Computed values

According to r2SCAN molecular dynamics, the recoil ejection of TiF from the surface of TiN(100) slab, bare before N was replaced by 3 F at 1.4 per nm² (kick along the outward normal to the group TiF as a whole, which has 4 Ti-N and 1 Ti-F bonds to the surface and whose Ti lies 1.79 Å below the highest atom, 0.71 nm² cell at 0 K, one trajectory after a recoil of 8.397 eV) has a maximum attractive force on the departing TiF of 3.67 eV/Å, a vertical displacement of TiF at maximum force of 1.21 Å, a polar emission angle of TiF on clearing the surface of 29 °, a surface-parallel component of the TiF translational energy at escape of 0.23 eV, a kinetic part of the TiF rovibrational energy at escape of 0.01 eV and a kinetic energy E_k of the slab as the TiF comes free of the surface of 0.50 eV.